| Crystal | Symmetry | Case | experiment | Theory | Remark | Enthalpy of formation [eV atom⁻¹] |
|---|---|---|---|---|---|---|
| CdI2-type HfSe2 | - | - | - | PBE+D3(BJ) | - | -1.34 |
| GaN5Sc2Y2 | Cm, #8 | - | - | PET-OMat-S (machine-learned potential) | - | -1.41 |
| AuSn | P3m1, #156 | - | AuSn (hexagonal, P63/mmc): formation enthalpy = -30.5 kJ/mol (298 K) | LDA | doubtful: it includes the strain energy of another functional's geometry | 0.01 |
| CHfN2V2 | P3m1, #156 | - | - | PBE | doubtful: it includes the strain energy of another functional's geometry | -0.91 |
| AlRuTi2 | P4/mmm, #123 | - | - | PET-OMat-S (machine-learned potential) | - | -0.50 |
| CoPtRuSi6 | P3m1, #156 | - | - | PBEsol | - | -0.48 |
| pyrochlore Lu2O7Ti2 | Fd-3m, #227 | - | - | r2SCAN+D3(BJ)-ATM | - | -3.64 |
| K2PdAs2 | Cmcm | - | - | PBE | - | -0.52 |
| Co2Cu7P3 | P-3c1, #165 | - | - | PBE | - | -0.03 |
| Ba2O6SnTi | P4/mmm, #123 | - | - | PBEsol | - | -2.76 |
| Ge2O6Sn | C2, #5 | P1 configuration, 33% heteroatomic pairs | - | PBEsol | doubtful: it includes the strain energy of another functional's geometry | -1.54 |
| AlBNP | P3m1 | - | - | LDA | - | -0.93 |
| chalcopyrite InLiSe2 | I-42d, #122 | - | - | revPBE | - | -0.86 |
| CInScTa | P-6m2, #187 | P-6m2 configuration, 0% heteroatomic pairs | - | SCAN | doubtful: it includes the strain energy of another functional's geometry | -0.55 |
| HfO3SZr | Pmm2, #25 | - | - | MACE-MPA-0+D3(BJ) (machine-learned potential) | - | -3.03 |
| AlGe2O6Ta | Fm-3m, #225 | - | - | PBEsol | - | -2.01 |